Calculated properties

compound	case	method	remark	mean tilt angle θ of the tails relative to the surface normal [degrees]
bare Al(111)	ordered monolayer of the phosphonic acid C6H7O3P (R-PO(OH)2 → RPO3H* + ½ H2, R = phenyl), 4.15 molecules per nm², 2 per cell	rev-vdW-DF2	this kind of calculation missed its lab check; such tilts were far too large	26.5